Computed values

| formula | space group | method | result |
|---|---|---|---|
| CoFe3V2O10 | P1 | r2SCAN+U | magnetization M 0.06 μB per atom |
| cobalt oxyfluoride (CoOF) | Pmn21 | r2SCAN | E_hull (compound itself excluded from the hull) 24 meV atom⁻¹ |